Simulation summary

[DD-PBE0 on HSE06 geometries] wurtzite GaN [P63mc], Li on Ga's site next to Si on Ga's site, charge 0, spin 1/2, about Cs symmetry, nucleus: Ga with 4 N at 1.93 to 1.95 Å, 1.94 Å from the atom with the most spin (remark: the isotropic part lacks core polarization): A_iso(⁶⁹Ga) = -90.7 MHz, ⁶⁹Ga anisotropic hyperfine parameter b (A∥ = a + 2b) = -1.05 MHz
[harmonic transition-state theory on rev-vdW-DF2] the reaction CH3C(C)NCCHN* → CH3C(C)NC* + HCN* on Al/Co-terminated CoAl(110) precovered with 2.2 I per nm², 0.91 nm² cell (remark: this method missed its lab check on clean surfaces' barriers; the barrier may be too high, as the path starts above the reactants' lowest state; the program warned about an electronic state): base-10 logarithm of the forward reaction rate constant in s⁻¹ at 200 °C = -0.1, base-10 logarithm of the forward reaction rate constant in s⁻¹ at 300 °C = 2.4, base-10 logarithm of the forward reaction rate constant in s⁻¹ at 400 °C = 4.2, log10(k_rev/s⁻¹) at 300 °C, per site at unit coverages = -4.0
[RPBE//rev-vdW-DF2] reaction Ir(CH2CHCH2)(CO)3(g) + 7 H2O2(g) → Ir(s) + 3 CO2(g) + 3 CO(g) + 3/2 H2(g) + 8 H2O(g) (remark: this method missed its lab check, putting depositions too far uphill): ΔE_rxn (electronic) = -20.15 eV, reaction free energy ΔG(T = 200 °C, p_i = 1 bar for each gas) = -25.38 eV, reaction free energy ΔG(T = 300 °C, p_i = 1 bar for each gas) = -26.36 eV, reaction free energy ΔG(T = 400 °C, p_i = 1 bar for each gas) = -27.32 eV
[RPBE//rev-vdW-DF2] elementary step CH3CCC(CH3)O* → CH3CCCCH3* + O* at the Co/Si-terminated (110) surface of CoSi2 (remark: not checked against measurements): surface reaction energy ΔE, each adsorbate in its own cell = -0.79 eV
[HSE06] Si dangling bond (backed by two O and one Si) with Al in place of the Si near the interface of SiO2 on Si0.75Ge0.25(110) strained to Si, 1.4 Å into the amorphous SiO2 from interface 1 (remark: one site in one model): total spin magnetisation in charge state 0 = 0.00 μB, closest-neighbor bond length of the Al atom, to O, charge state 0 = 1.686 Å, net atomic charge on the Al atom from IAO population analysis, charge state 0 = 1.16 e
[DD-r²SCAN] zinc-blende GaAs [F-43m, No. 216], defect pair of a Be-on-Ga substitution and a Li interstitial, in its lowest form at each charge: relaxation volume in charge state 0 = -5.3 Å^3, slope of the defect formation energy versus biaxial strain in the (001) plane (tensile positive) for charge state 0 = 28 meV/%, strain derivative of the defect formation energy for uniaxial stress along [110] (tensile strain positive), charge state 0, minimum over defect orientations = 11 meV/%, strain derivative of the defect formation energy for uniaxial stress along [110] (tensile strain positive), charge state 0, maximum over defect orientations = 17 meV/%
[DD-PBE0 on HSE06 geometries] ZrHfO4 [Pc, No. 7], defect pair of an Y-on-Zr substitution and an Y-on-Zr substitution, polar orthorhombic phase, Hf and Zr in alternate (001) planes, charge -1, spin 1/2, about C1 symmetry (remark: this charge is never the stable one): spin population summed over all Hf atoms = -0.03 electrons, spin population summed over all O atoms = 1.04 electrons, spin population summed over all Y atoms = 0.00 electrons, spin population summed over all Zr atoms = -0.01 electrons
[r²SCAN+rVV10] antipolar orthorhombic Pbca ZrO2 with a lutetium cation fraction of 6.25% and a compensating oxygen-vacancy concentration of 1.56% of O sites, clamped to the polar phase's (111) plane at +2% biaxial strain, in its own lowest orientation, one quasi-random Zr30Lu2O63 cell: V/N_cation = 34.72 Å^3, σ_∥ (mean in-plane stress, tensile positive) = 7.1 GPa
[PBEsol on r²SCAN geometries] bare Cu(111) surface, one impact of a neutral 25 eV F atom, incident along the normal, on a line that passes 0.71 Å from Cu at the top and 1.90 Å from Cu at the top, slab at 0 K, at the moment of the greatest force on the projectile (remark: not checked against measurements; one trajectory, not a mean): E_pot relative to the resting slab plus the isolated projectile = 10.47 eV
[HSE06] cubic Sc2O3, Fe-on-Sc substitution, on the 8a site with 6 O neighbours at a mean 2.12 Å (remark: less sure for a partly filled d or f shell; a charge may not be stable; the host's gap may be too narrow; this method missed its lab check): charge-state transition level (+2/+1) referenced to the VBM = 0.71 eV, charge-state transition level (+2/+1) under the CBM = 5.00 eV, charge-state transition level (+1/0) referenced to the VBM = 0.93 eV, charge-state transition level (+1/0) under the CBM = 4.78 eV
[r2SCAN] hafnon (HfSiO4), Pd interstitial (remark: this charge state isn't settled): Bader charge on Pd for defect charge state q = +2 = 0.79 e
[PBEsol on HSE06 geometries] wurtzite AlN [P63mc, No. 186], defect pair of a Si-on-Al substitution and a vacancy on the Al sublattice, charge 0, spin 1, about C1 symmetry, nucleus: N with 3 Al at 1.86 to 1.89 Å, 3.51 Å from the atom with the most spin: a_iso(¹⁴N) = 10.3 MHz, ¹⁴N dipolar HFCC A_dip (A∥ = A_iso + 2A_dip) = 14.6 MHz, ¹⁴N quadrupole coupling constant e²qQ/h = 4.14 MHz, spin density integrated over the atom's Voronoi cell = 0.650 electrons
[r2SCAN] Ti3SiC2 [P63/mmc, No. 194], vacancy-mediated migration of Sc, on Si's site, paired with a vacancy of Si (remark: this method missed its lab check): activation energy for diffusion with a frozen-in vacancy concentration = 1.10 eV
[r²SCAN+rVV10] Pt(111) surface with a 1/4 ML (2×2) oxygen overlayer in fcc hollow sites, surface Pt atom (bonded to 9 Pt, and to C of the adsorbate; 1.0 Å below the adsorbate-free surface's top heavy atom; one of 2 alike) beside the adsorbed product of the step RuCp2 → Ru(C5H5)* + C5H5*, coverage 0.94 per nm² (remark: the program warned about the relaxation's electronic state; the product may have lower forms): shortest Pt–Pt bond length = 2.71 Å, maximum Pt–Pt bond length = 2.93 Å, d(Pt–C_ads) = 2.14 Å
[r²SCAN+rVV10] α-cristobalite SiO2(101) with 4.9 Q3 silanols (single Si-OH) per nm², reaction O-SiH2(NEt2)* + OH → O-SiH(NEt2)(OH)* + H (ligand's substitution by a radical; following O-H* + SiH2(NEt2)2 → O-SiH2(NEt2)* + HNEt2; the grafted Si is bonded to one O of the surface), 1.63 nm² cell: zero-point vibrational contribution to the energy of reaction, from isolated reactants to isolated products = -0.06 eV
[HSE06] monoclinic HfO2, defect pair of a Ta-on-Hf substitution and a Zr-on-Hf substitution, charge -1, spin 1, about C1 symmetry, nucleus: O with 3 Hf at 2.12 to 2.24 Å and 1 Ta at 2.20 Å, 2.2 Å from the atom with the most spin: smallest-magnitude principal value of the ¹⁷O hyperfine tensor = 2.16 MHz, ¹⁷O HFC principal value A_ii (second largest in magnitude) = -4.27 MHz, ¹⁷O A-tensor eigenvalue of largest magnitude = 5.22 MHz, core-polarization contribution to the ¹⁷O isotropic hyperfine coupling constant = 1.06 MHz
[PW6B95-D3(BJ)//ωB97X-D3(BJ)] the gas-phase oxidative addition Rh(CH2CHCH2)(CO)2 + SiH4 → RhH(CH2CHCH2)(SiH3)(CO)2 (remark: the same calculation in ωB97M-V missed its lab check on activation energies; a lower saddle may exist; part of the path wasn't followed, so the barrier may be higher): enthalpy barrier at 298 K for the singlet channel relative to the free reactants = 15.2 kJ/mol
[optB86b-vdW on r²SCAN geometries] Al3Ni2 [P-3m1, No. 164], vacancy-mediated migration of Nb, on Ni's site, paired with a vacancy of Ni, rich limits set by the pure elements or spontaneous vacancies, ignoring other compounds (remark: the same calculation in r2SCAN missed its lab check; may not be converged with the cell's size; an upper bound; diffusion in real samples may be far faster): E_a for diffusion, equilibrium c_v, Ni-rich = 2.81 eV, E_a for diffusion, equilibrium c_v, Al-rich = 1.27 eV
[DD-PBE0 on HSE06 geometries] 4H-SiC [P63mc], Cd on Si's site, 4H polytype, charge +1, spin 3/2, on the hexagonal site of Si, about C3v symmetry, nucleus: Si with 4 C at 1.86 to 1.88 Å, 1.86 Å from the atom with the most spin, mean of 3 alike, the lower in isotropic coupling's size of 2 such: spin density integrated over the atom's Voronoi cell = 0.007 electrons
[PBE0-D3(BJ)/SMD//B3LYP-D4] the aqueous cleavage of the Si-Ge bond of Si(GeH3)(OH)2-GeH3 (a cluster model of SiGe) by HF, 1 further explicit water, etchant at 1 mol/L, associative path (remark: this method missed its lab check): free energy of the pre-reaction complex with respect to the isolated reactants at 25 °C = 18.4 kJ/mol, G(TS1) − ΣG(isolated reactants) at 25 °C (Si–F bond formation and 2 H transfers) = 83.1 kJ/mol, Gibbs free energy of the intermediate (adduct) relative to the separated reactants at 25 °C = 59.1 kJ/mol, ΔG‡ of the second TS (Si–Ge scission with H transfer, 25 °C) measured from the separated reactants = 78.4 kJ/mol, ΔG_PC relative to isolated reactants (T = 25 °C) = -86.5 kJ/mol
[PBEsol] In+La co-substituted AlN in the zinc blende structure (cation site fractions: In 8.33%, La 8.33%), stress-free, one quasi-random Al40In4La4N48 cell (remark: not checked against measurements): a-axis lattice constant = 4.519 Å
[ωB97M-V/SMD//B3LYP-D4] H3PO4-mediated Zr–O bond scission in the ZrO2 model cluster Zr(OH)3-OZr(OH)3 in water, 1 further explicit water, etchant at 1 mol/L, a path on which the metal first binds the new group (remark: this method missed its lab check; the metal has fewer neighbors than in many solids, so may react far more easily than its film; the metal may hold too few waters; ωB97M-V's barriers on metals are below measured ones; forms with a further bridge, which can be much lower, were left out): free energy of activation ΔG_act (25 °C, max. rise from reactants or any prior minimum, even off-path) = 58.6 kJ/mol, log10 k (Eyring, per bond, k in s⁻¹, 25 °C, 1 M etchant) = 2.5
[r²SCAN on HSE06 geometries] diamond (C), defect pair of As on a lattice site and the C self-interstitial, charge +2, spin 1/2, about Cs symmetry, nucleus: C with 4 C at 1.48 to 1.58 Å, 2.2 Å from the atom with the most spin, mean of 2 alike (remark: in a test radical the isotropic part was over 25% off the all-electron value): ¹³C Fermi contact term a = 27.0 MHz, dipolar part of the ¹³C hyperfine interaction, (A∥ − A_iso)/2 = 2.54 MHz
[LDA] Be-doped polar orthorhombic HfO2 (Pca2₁) with Be on 3.12% of cation sites and charge-compensating vacancies on 1.56% of O sites, (111) film at +2% biaxial strain, one quasi-random Hf31BeO63 cell, uniform polarization reversal through the tetragonal structure (remark: not checked against measurements; the tetragonal structure is distorted): ferroelectric switching barrier = 48.8 meV per formula unit, relative energy of the reversed state (initial state = 0, dopants not redistributed) = 12.8 meV per formula unit, half of the polarisation reversal 2P_s along the c-axis = 47.3 μC cm⁻²